Computed values

SrRhRuO6 (P312) | PBEsol+U | longitudinal e_max 0.34 C/m2 | effective d33 along the optimum direction 3.9 pC/N | largest piezoelectric shear constant d 7.9 pC/N | absolute hydrostatic piezoelectric constant dh 0.0 pC/N | maximum longitudinal piezoelectric voltage coefficient 12.7 mV m/N | highest electromechanical coupling constant K² (thickness mode) 0.2 %
La₄OSe₆V (P6₃mc, no. 186) | r2SCAN and PBEsol+U | longitudinal e_max 0.26 C/m2 | effective d33 along the optimum direction 2.8 pC/N | largest piezoelectric shear constant d 6.1 pC/N | absolute hydrostatic piezoelectric constant dh 1.6 pC/N | maximum longitudinal piezoelectric voltage coefficient 14.8 mV m/N | highest electromechanical coupling constant K² (thickness mode) 0.3 %
CrTaNbO6 (P42nm) | PBEsol+U | longitudinal e_max 0.42 C/m2 | effective d33 along the optimum direction 1.8 pC/N | largest piezoelectric shear constant d 2.0 pC/N | absolute hydrostatic piezoelectric constant dh 0.2 pC/N | maximum longitudinal piezoelectric voltage coefficient 8.0 mV m/N | highest electromechanical coupling constant K² (thickness mode) 0.2 %
BiO₇Sr₄ (P2₁, no. 4) | r2SCAN and HSE06 | longitudinal e_max 0.24 C/m2 | effective d33 along the optimum direction 1.9 pC/N | largest piezoelectric shear constant d 6.3 pC/N | absolute hydrostatic piezoelectric constant dh 2.3 pC/N | maximum longitudinal piezoelectric voltage coefficient 14.1 mV m/N | highest electromechanical coupling constant K² (thickness mode) 0.3 %
Al₂CS (I4̄2d, no. 122) | r2SCAN meta-GGA | longitudinal e_max 0.09 C/m2 | effective d33 along the optimum direction 0.5 pC/N | largest piezoelectric shear constant d 1.6 pC/N | absolute hydrostatic piezoelectric constant dh 0.0 pC/N | maximum longitudinal piezoelectric voltage coefficient 5.1 mV m/N | highest electromechanical coupling constant K² (thickness mode) 0.0 %
Cs2TeO3 (P321) | r2SCAN+rVV10 and r2SCAN | longitudinal e_max 0.29 C/m2 | effective d33 along the optimum direction 19.5 pC/N | absolute hydrostatic piezoelectric constant dh 0.0 pC/N | maximum longitudinal piezoelectric voltage coefficient 225 mV m/N | highest electromechanical coupling constant K² (thickness mode) 2.8 % | maximum thickness-shear electromechanical coupling coefficient k² 13.1 %
VP2S6 (P1) | r2SCAN+rVV10 and HSE06 | longitudinal e_max 0.32 C/m2 | effective d33 along the optimum direction 7.9 pC/N | largest piezoelectric shear constant d 14.1 pC/N | absolute hydrostatic piezoelectric constant dh 3.1 pC/N | maximum longitudinal piezoelectric voltage coefficient 49.1 mV m/N | highest electromechanical coupling constant K² (thickness mode) 0.8 %
LiO₅TeV (P2₁2₁2₁, no. 19) | r2SCAN meta-GGA | longitudinal e_max 0.60 C/m2 | effective d33 along the optimum direction 9.3 pC/N | largest piezoelectric shear constant d 24.5 pC/N | absolute hydrostatic piezoelectric constant dh 0.0 pC/N | maximum longitudinal piezoelectric voltage coefficient 62.1 mV m/N | highest electromechanical coupling constant K² (thickness mode) 2.9 %